First-principles data

According to AM05, the (11-20) surface of MgSc2Au4In [R-3m] (4.7 Å film) has a DOS near EF (about ±0.2 eV) of 0.660 states/eV per atom. According to r²SCAN, a Pb-on-Bi substitution in orthorhombic intermetallic HfZrBi [Pnma] (on 1 of 8 sublattice sites) has a substitution energy of 0.36 eV. According to r2SCAN+SOC, a Cd-on-Pd substitution in tetragonal intermetallic Pd2AuAl [P4/mmm] (on 1 of 16 sublattice sites) (remark: doubtful: it includes the strain energy of another functional's geometry) has a substitution energy of 1.14 eV. According to r2SCAN+SOC, a neutral Hf-on-Rh antisite in Ti2Ni-type Hf2Rh (24-atom supercell) has a DOS near EF (about ±0.4 eV) of 0.797 states/eV per atom. At the PET-MAD-S 1.6 (machine-learned potential) level, trigonal intermetallic Ag5Cu4 [P31m] shows a volume per atom of 14.9 Å³/atom. According to HSE06, CsK2Li3Se3O12 [Imm2] has a volume per atom of 18.8 Å³/atom. At the PBEsol level, cubic intermetallic Pd12Al3Cd [Im-3m] shows a theoretical electronic band gap of 0.00 eV. At the LDA level, a neutral Ga vacancy (site 2 of 2) in InGa6P7 [R3] (28-atom cell) (remark: doubtful: the moment doesn't fit the electron count, so bands are partly filled on this k-mesh) shows a net spin magnetisation per cell of 1.205 μB and a highest spin moment of any atom of 0.395 μB. According to PBEsol, trigonal intermetallic TaW4Mo [P-3m1] has a lowest zone-center optical phonon frequency (negative if imaginary) of 152.3 cm^-1. According to r2SCAN+rVV10, a Li-on-Pt substitution in monoclinic rubidium platinum telluride Rb2PtTe2 [C2/m] (on 1 of 7 sublattice sites) (remark: doubtful: it includes the strain energy of another functional's geometry) has a substitution energy of -0.01 eV. According to r²SCAN, Fe substituting for Ni in Pd3Ni [C2/m] (1 in 8) has a substitution energy of -0.75 eV. At the r²SCAN level, tetragonal GeO4V [I41md] shows a θD from the mean sound velocity of 792.7 K. At the TASK level, tetragonal sodium tantalum nitride NaTaN2 [I-42d] (remark: doubtful) shows a reciprocal of the direction-averaged inverse hole effective mass of 1.905 m₀. According to r2SCAN+SOC, a Te-on-P substitution (site 2 of 3) in orthorhombic As3In7P3Sb [Imm2] (on 1 of 6 sublattice sites) (remark: doubtful: it includes the strain energy of another functional's geometry) has a substitution energy of 0.69 eV. According to r2SCAN+SOC, a vanadium-on-Ti substitution in hexagonal titanium niobium germanide Ti2Nb3Ge3 [P63/mcm] (on 1 of 8 sublattice sites) (remark: doubtful: the cells may differ in a second way, such as a distortion that only some of them made, so their differences needn't come from the stated change) has a DOS near EF (about ±0.4 eV) of 0.760 states/eV per atom. According to r²SCAN, the tetragonal intermetallic Sc5PdNi4 (110) surface [P4/mmm] (4.5 Å slab) has a DOS near EF (about ±0.2 eV) of 0.753 states/eV per atom. At the HSE06 level, the tetragonal intermetallic La4CuZn (110) surface [P4/mmm] (7.9 Å slab) (remark: doubtful: it includes the strain energy of another functional's geometry) shows a surface energy γ of 0.73 J m⁻². According to r²SCAN, NbMo3Al4 [I4mm] has a formation energy from the elements of -0.23 eV atom⁻¹. At the PBEsol level, tetragonal intermetallic La3Y12Sc [P4/mmm] shows a DOS near EF (about ±0.4 eV) of 1.568 states/eV per atom. At the BEEF-vdW level, orthorhombic MgS2SeZn2 [Imm2] (remark: doubtful: it includes the strain energy of another functional's geometry) shows a formation energy from the elements of -1.01 eV atom⁻¹. According to HSE06, the rhombohedral intermetallic Ta2Nb5 (0001) surface [R-3m] (19.9 Å slab) has a DOS near EF (about ±0.2 eV) of 1.009 states/eV per atom. At the PBEsol level, the tetragonal intermetallic IrPt8 (110) surface [I4/mmm] (17.6 Å slab) shows a surface energy γ of 2.19 J m⁻². According to BLYP, the tetragonal barium zinc aluminum germanide BaZn2AlGe (100) surface [I4mm] (13.3 Å slab) has a DOS near EF (about ±0.2 eV) of 0.391 states/eV per atom. According to MACE-MPA-0 (machine-learned potential), monoclinic Cu2Ge3O8 [C2/m] (remark: not the ground state) has an incompressibility of 129 GPa.